Computed values

PBE+D3(BJ) run on ordered In0.5Ga0.5S in R3m, #160 finished: average volume per atom = 23.7 Å3/atom
MS2 run on AlGaPAs(010) slab in Pmc2_1, #26, slab thickness = 20.4 Å finished: EA = 4.09 eV
AM05 run on MoReS2Te2 in Imm2, #44, P_S (next to 2 Mo and 1 Re), substituted fraction x = 1/8 finished: D(E) averaged from about 0.4 eV below to about 0.4 eV above E_F = 0.473 states/eV per atom
DFT-LDA run on PdAu(110) slab in Pm-3m, #221, slab thickness = 13.7 Å finished: electron work function = 5.55 eV
WC run on Sn2GeSiO8 in Cmm2, neutral O vacancy (site 4 of 4), 24-atom cell, from the pure elements (remark: doubtful: it includes the strain energy of another functional's geometry) finished: E_f = 3.48 eV
MACE-MPA-0+D3(BJ) (machine-learned potential) run on MgHfTiO5 in Amm2, #38 finished: formation energy from the elements = -3.35 eV atom⁻¹
GGA-PBE run on B2 AlNi in Pm-3m, (110) surface, 22.5 Å film finished: D(E) averaged from about 0.2 eV below to about 0.2 eV above E_F = 0.455 states/eV per atom
PET-OMat-S (machine-learned potential) run on Sc3AlInN5 in Cmcm, #63 finished: Γ-point frequency of the computational cell's topmost phonon branch = 654.3 cm-1, alloy formation enthalpy from the I4/mmm parent compounds Sc3In2N5 and Sc3Al2N5 = 12.05 meV/atom
PBE+D3(BJ) run on Li2Mo6P3Cl3 in Pm, #6, two-dimensional (2D) nanosheet, 1L finished: formation energy from the elements = -0.31 eV atom⁻¹
GGA-PBE run on WMo2S3Se3 in Cm, #8, two-dimensional (2D) nanosheet, layer count 2 finished: harmonic mean of the directional hole effective masses = 1.186 mₑ
GGA-PBE run on ScInO3 in R3c, Ga substituting for In, 1 in 8 (remark: doubtful: it includes the strain energy of another functional's geometry) finished: substitution energy E_sub = -0.38 eV
DFT-LDA run on YCl3 in C2/m, #12, two-dimensional (2D) nanosheet, layer count 2 finished: E_vac − E_VBM = 8.38 eV